RPBE at r2SCAN's lattice run on wurtzite AlN [P63mc], B on Al's site next to Ge on Al's site, charge -1, Cs symmetry finished: bond length B-N (the shortest at the defect) = 1.395 Å